At the hybrid DFT (HSE06) level, β-HfNBr shows a computed band gap of 2.87 eV.
According to HSEsol, BeSe [P4_2/mnm, No. 136] has a computed band gap of 3.58 eV. Experiment gives BeSe (F-43m) a band gap of 4.0 eV.
At the hybrid DFT (HSE06) level, 2H-MoS2 shows a computed band gap of 1.44 eV.
According to hybrid DFT (HSE06), GaInMgTe4 [I-4, No. 82] has a computed band gap of 2.12 eV.
According to r²SCAN+rVV10, MoVO2F4 [I4/m, No. 87] has a computed band gap of 0.00 eV.
According to DFT (r2SCAN), CoNa2OTe [Ima2, No. 46] has a computed band gap of 0.55 eV.
At the DFT (r2SCAN) level, UCs2PoO6 [Fm-3m, No. 225] shows a computed band gap of 1.79 eV.
At the DD-r²SCANH with spin-orbit coupling level, Lu2TeO6 [P4_2/mnm, No. 136] shows a computed band gap of 5.95 eV.